AgCu₂O₄ [P1̄] by DFT (r2SCAN) => E_f -0.44 eV per atom
Sr₂YUO₆ [P2₁/c] by r²SCAN+U shifted to the HSE06 gap => n(589 nm) at 46° from c 1.96, refractive index n_b at 589 nm 1.97, refractive index n at 11° from [100] (λ = 589 nm) 1.98
BaAg₂ZnGa [Imm2] by DFT (r2SCAN) => PDOS(E_F) of barium 5d orbitals per eV per atom of Ba 0.60, PDOS(E_F) of silver 4d orbitals per eV per atom of Ag 0.055, PDOS(E_F) of zinc 3d orbitals per eV per atom of Zn 0.010, PDOS(E_F) of gallium 4s orbitals per eV per atom of Ga 0.040, PDOS(E_F) of gallium 4p orbitals per eV per atom of Ga 1.08
LaPt4Ga6 [P-6m2] by DFT (r2SCAN) => modulus of elasticity in shear 43.1 GPa, Young's modulus 117 GPa, ν 0.36, density 11.7 g/cm^3, incompressibility K 143 GPa, A^U 0.13